Computed values

The Irᵢ× defect in Al3 Ir2 [P3̄m1, No. 164] (45-atom supercell) was studied in OFR2, where its density of states within about 0.4 eV of the Fermi level equals 0.439 states/eV per atom.
A film with its surfaces parallel to the (0001) planes of Cu1 Pt2 (around 13 angstroms thick, outermost platinum swapped out for gold) was studied in MS0, where its calculated band gap equals 0.0 eV.
In3 Te1 [Pnma, No. 62] was studied in GGA-PBEsol, where its lattice constant a equals 8.294 Å, its lattice constant b equals 8.299 Å, its lattice constant c equals 6.454 Å, its density equals 7.058 g/cm³, its mean distance to the nearest neighbour equals 3.029 Å and its shortest distance between two atoms equals 3.019 Å.
The Va_W× defect (site 2 of 3) in Mo1 W7 [R3̄m, No. 166] (32-atom supercell) was studied in r²SCAN, where its mean outward shift of the defect site's first shell of neighbours equals -0.021 Å and its largest shift of a host atom equals 0.026 Å.